HSE06 hybrid DFT predicts that As on the N site in wurtzite aluminium nitride (#186) (charge +3, spin 1/2, about C1 symmetry, nucleus: Al with 3 N at 1.83 to 1.87 Å and 1 As at 2.28 Å, 2.28 Å from the atom with the most spin) has a quadrupole coupling eQVzz/h of ²⁷Al of 11.9 MHz, a field-gradient asymmetry η of 0.21, a net spin on the atom (in its Voronoi cell) of 0.002 electrons, a net s spin on the atom (in its PAW sphere) of -0.002 electrons, a net p spin on the atom (in its PAW sphere) of -0.003 electrons and a net d spin on the atom (in its PAW sphere) of 0.001 electrons.